Simulation summary

Calculations on Ag2F7Zn2 [Fd-3m, cubic] with HSE yield a largest magnitude of the magnetisation integrated over one Ag-centred atomic sphere of 0.35 μB and a largest magnitude of the magnetisation integrated over one F-centred atomic sphere of 0.19 μB. Calculations on B2CeO6Sc [R-3, rhombohedral] with HSE yield a largest magnitude of the magnetisation integrated over one Ce-centred atomic sphere of 0.95 μB.